1. Sc12V8C19 (R-3m, rhombohedral): DFT (r2SCAN) net spin moment 0.00 μ_B/atom
2. LiCu3 (P63/mmc, hexagonal): DFT (r2SCAN) net spin moment 0.00 μ_B/atom
3. Ni2InSb (Pmma, orthorhombic): r2SCAN+rVV10 net spin moment 0.00 μ_B/atom
4. ordered Ba0.5Sr0.5Si2 (Pnma, orthorhombic): HSEsol net spin moment 0.00 μ_B/atom